Calculated properties

r²SCAN+U run on NiAlTeO6 in Pc finished: G-modulus = 104 GPa, Young's modulus of elasticity = 266 GPa
DFT-r2SCAN run on TaV2C in C2/m finished: G-modulus = 106 GPa, Young's modulus of elasticity = 275 GPa
DFT-r2SCAN run on Hf3Pd4 in R-3 finished: G-modulus = 34 GPa, Young's modulus of elasticity = 96 GPa
DFT (LDA) run on SiTe2 in P-3m1 finished: G-modulus = 11 GPa, Young's modulus of elasticity = 30 GPa
DFT-r2SCAN run on Y2O3 in R-3c finished: G-modulus = 67 GPa, Young's modulus of elasticity = 174 GPa [experiment: Y2O3 (Ia-3): shear modulus = 65 GPa, Young's modulus = 173 GPa (polycrystal, 293 K)]
DFT-r2SCAN run on Sr3Ni4In4 in I-43m finished: G-modulus = 30 GPa, Young's modulus of elasticity = 77 GPa
r²SCAN+rVV10 run on MgAl2Ge2O8 in P-1 finished: G-modulus = 39 GPa, Young's modulus of elasticity = 104 GPa
r²SCAN+rVV10 run on RbGeIO6 in P312 finished: G-modulus = 33 GPa, Young's modulus of elasticity = 85 GPa
DFT-r2SCAN run on NaO3 in Imm2 finished: G-modulus = 12 GPa, Young's modulus of elasticity = 32 GPa
DFT-r2SCAN run on Fe3RhAs8 in P2/m finished: G-modulus = 104 GPa, Young's modulus of elasticity = 247 GPa
r²SCAN+D4 run on C2Cl4F2 in C2/m finished: G-modulus = 4 GPa, Young's modulus of elasticity = 10 GPa
DFT-r2SCAN run on Ti3TcRh2 in P4/mmm finished: G-modulus = 79 GPa, Young's modulus of elasticity = 210 GPa
DFT-r2SCAN run on Zn4TeSe3 in I-42m finished: G-modulus = 29 GPa, Young's modulus of elasticity = 74 GPa
DFT-r2SCAN run on LaIn5 in Immm finished: G-modulus = 23 GPa, Young's modulus of elasticity = 59 GPa
DFT-r2SCAN run on BeCdSn2P4 in I-4 finished: G-modulus = 41 GPa, Young's modulus of elasticity = 104 GPa
r²SCAN+rVV10 run on Ga2SbSe4 in P4/nnc finished: G-modulus = 22 GPa, Young's modulus of elasticity = 52 GPa
DFT-r2SCAN run on delafossite NdCuO2 finished: G-modulus = 29 GPa, Young's modulus of elasticity = 80 GPa
DFT-r2SCAN run on TlYSe4 in P4/nbm finished: G-modulus = 22 GPa, Young's modulus of elasticity = 57 GPa
DFT-r2SCAN run on YPb3 in Pm-3m finished: G-modulus = 8 GPa, Young's modulus of elasticity = 23 GPa
DFT-r2SCAN run on Fe5Cu4 in I4/mmm finished: G-modulus = 45 GPa, Young's modulus of elasticity = 124 GPa
r²SCAN+rVV10 run on Hf3PSe3 in I4132 finished: G-modulus = 62 GPa, Young's modulus of elasticity = 149 GPa
r²SCAN+rVV10 run on Zr2(AsO4)2(SO4) in Pc finished: G-modulus = 29 GPa, Young's modulus of elasticity = 67 GPa
r²SCAN+rVV10 run on CsLuCdTe3 in Cmcm finished: G-modulus = 15 GPa, Young's modulus of elasticity = 38 GPa
DFT-r2SCAN run on Y4TiN4 in I4/m finished: G-modulus = 92 GPa, Young's modulus of elasticity = 226 GPa